Calculated properties

When MoS2 (hexagonal, P63/mmc) is measured, the refractive index is 4.7 (at 589 nm, single value for anisotropic crystal). When MoS2 (molybdenite, P63/mmc) is measured, the refractive index is 4.336 (in the basal plane).
Task: estimate the r2SCAN meta-GGA result for molybdenum disulfide [P-6m2, no. 187].
Answer: refractive indices for light polarised (across c) 3.772 and refractive indices for light polarised (along c) 2.244

Task: estimate the r2SCAN meta-GGA result for La4Cu4O4Se3S [P4mm].
Answer: refractive indices for light polarised (across c) 2.715 and refractive indices for light polarised (along c) 2.508

Task: estimate the r2SCAN meta-GGA result for LaYCu2O2Te2 [P4mm, no. 99].
Answer: refractive indices for light polarised (across c) 2.909 and refractive indices for light polarised (along c) 2.699

Task: estimate the r2SCAN meta-GGA result for cobalt sulfarsenide [Pca21, no. 29].
Answer: refractive indices for light polarised (along a) 4.312, refractive indices for light polarised (along b) 4.291 and refractive indices for light polarised (along c) 4.314

Q: What does r2SCAN meta-GGA give for ZnIn2Se4 [I-4]?
A: The refractive indices for light polarised (across c) is 2.624 and the refractive indices for light polarised (along c) is 2.615.

Q: What does r2SCAN meta-GGA give for CaZn3O4 [Amm2, no. 38]?
A: The refractive indices for light polarised (along a) is 2.046, the refractive indices for light polarised (along b) is 2.067 and the refractive indices for light polarised (along c) is 2.012.

Q: What does r2SCAN meta-GGA give for HfZrSeS5 [Pm, no. 6]?
A: The refractive indices for light polarised (at θ = 3° from z and φ = 180° from x) is 2.331, the refractive indices for light polarised (along b) is 2.881 and the refractive indices for light polarised (at θ = 87° from z and φ = 0° from x) is 2.893.

Q: What does r2SCAN meta-GGA give for Nb3O7F [Cm, no. 8]?
A: The refractive indices for light polarised (at θ = 81° from z and φ = 180° from x) is 2.185, the refractive indices for light polarised (along b) is 2.211 and the refractive indices for light polarised (at θ = 9° from z and φ = 0° from x) is 2.323.